{"formula": "chalcopyrite CuAlS2", "sg": "I-42d", "case": "(102) surface", "xc": "r2SCAN+rVV10", "surface formation energy [J m⁻²]": 0.9}
{"formula": "AgCuAl2Se4", "sg": "I-42m, #121", "case": "(0 0 1) slab", "xc": "DFT (r2SCAN)", "surface formation energy [J m⁻²]": 0.3}
{"formula": "YPdSb", "sg": "P4/nmm, #129", "case": "(0 0 1) slab", "xc": "DFT (r2SCAN)", "surface formation energy [J m⁻²]": 0.7}
{"formula": "Ta8Nb3W2", "sg": "P-1, #2", "case": "(0 2 1) slab", "xc": "DFT (r2SCAN)", "surface formation energy [J m⁻²]": 2.6}